Al3NP2 (space group Imm2); PBEsol+D3 (remark: doubtful: the gap is so narrow that the bands may be inverted); hole mass (harmonic mean over directions) 0.492 m_e